First-principles data

Mo$_{Ti}$ in rutile titania (P4$_{2}$/mnm) (charge +1, spin 1/2, about Cs symmetry, nucleus: Ti with 6 O at 1.93 to 2.01 Å, 3.61 Å from the atom with the most spin, mean of 2 alike) was studied in PBEsol on HSE06 geometries (remark: not checked against measurements; its structure isn't quite that of the measured centre), where its e²qQ/h of ⁴⁷Ti equals -16.0 MHz.